Computed values

According to DFT (PBEsol), Al$_2$RhCo in P4/mmm (12 GPa) has a V/N of 11.6 Å³/atom.
According to TPSS, Cs2AgCoF6 in Fm-3m has an electronic density of states near the Fermi level (within about 0.2 eV) of 0.978 states/eV per atom, a spin polarization ratio near the Fermi energy of -69.95 % and a largest local magnetic moment (spin contribution) of 2.826 Bohr magnetons.